DFT results

1. methylated amorphous SiO2 (a model of SiOCH), with 2.8 Si-CH3 and 1.4 OH per nm², reaction O-H* + CoCp(CO)2 → O-Co(CO)2* + CpH (CoCp(CO)2 = dicarbonyl(cyclopentadienyl)cobalt), 1.45 nm² cell, gas at 10 Pa: transition-state theory on HSE06-D3(BJ)//r²SCAN+rVV10 (remark: not checked against measurements; a structure isn't fully relaxed; one patch of a glass that a learned potential made; the slab may have a lower form) Ea,des of the gaseous product at 250 °C (Arrhenius) 0.59 eV, log10 of the rate coefficient for desorption of the gaseous product in s⁻¹ at 250 °C 11.6